the reaction Al(N(CH3)2)2(CH3)* → Al(N(CH3)2)2* + CH3* on Al-terminated Al3Ta(110) was studied in RPBE//rev-vdW-DF2 (remark: this method puts whole depositions too far uphill), where its reaction energy with each species adsorbed separately equals 0.38 eV.
Within ωB97M-V//r²SCAN+rVV10 with a CCSD(T) cluster correction, the reaction O-H* + AlMe2(OiPr) → O-AlMe2* + iPrOH (AlMe2(OiPr) = isopropoxodimethylaluminium) on amorphous SiO2 with 4.1 OH per nm² (1.45 nm² cell) (remark: not checked against measurements; one patch of a glass that a learned potential made; the slab has a lower form) is found to have an adsorbed-product state energy with respect to the isolated reactants of -2.03 eV, a reaction energy between isolated reactants and isolated products of -1.16 eV and a by-product desorption energy of 0.88 eV.